First-principles data

| formula | space group | system | theory | remark | result |
|---|---|---|---|---|---|
| orthorhombic CuAuLi | No. 74 | - | PET-MAD-S 1.6 (machine-learned potential) | - | lowest optical phonon at the zone centre (negative if imaginary) 57.78 cm⁻¹ |
| Fe2HfTiO6 | R3 | - | LDA | doubtful: the run may have ended in a false, metastable or unconverged electronic or spin state | net magnetic moment 0.40 μB/atom |
| CuCo2Ge2 | Pmma | - | r²SCAN+rVV10 | - | density of states within about 0.2 eV of the Fermi level 0.414 states/eV per atom; spin polarisation near the Fermi level -0.61 %; largest spin moment on one atom 0.833 μB |
| trigonal AuSbPCl | No. 156 | - | PBE+D3(BJ) | - | volume 23.9 Å³/atom |
| rhombohedral CrAgS2 | No. 160 | (0001) in-plane biaxial strain of -2% | PBEsol | without LO-TO splitting | highest zone-center phonon frequency 385 cm-1 |
| rhombohedral AuPt | No. 166 | - | optB88-vdW | - | density of states within about 0.2 eV of the Fermi level 0.581 states/eV per atom; mean Fermi velocity 6.382 10⁵ m/s |
| tetragonal Al2YLaO6 | No. 121 | at a pressure of 1.5 GPa | HSEsol | - | calculated band gap 5.09 eV |
| trigonal AlBN2 | No. 156 | (0001) in-plane biaxial strain of -3.6% | PBEsol | - | lattice constant a 2.749 Å; lattice constant c 4.723 Å; density 3.536 g/cm³; mean distance to the nearest neighbour 1.620 Å; shortest distance from Al to its first shell of neighbours 1.771 Å; longest distance from Al to its first shell of neighbours 1.887 Å |
| W4Se5S3 | Cm | -2.4% biaxial strain in the (100) plane | GFN1-xTB (tight binding) | - | energy relative to the unstrained cell 14.87 meV/atom; mean in-plane stress, positive in tension -5.707 GPa |
| cubic RuFe | No. 227 | - | LDA | not the ground state; doubtful | formation energy 0.12 eV/atom |
| monoclinic Pd3Co5 | No. 12 | uniaxial strain ε = -3% along [010] | PBEsol | - | volume 12.0 Å³/atom |
| monoclinic Sn2Hg6Se7Te | No. 6 | - | r²SCAN | doubtful: it includes the strain energy of another functional's geometry | formation energy -0.21 eV/atom |